Computed values

At the r2SCAN meta-GGA level, GeSiCSn (P-4m2, tetragonal) shows a formation enthalpy of 0.50 eV/atom.

At the DFT (PBEsol) level, Hf3VC4 (Pmmm) (remark: without LO-TO splitting) shows a highest phonon wavenumber at q = 0 (without LO–TO splitting) of 717 cm-1.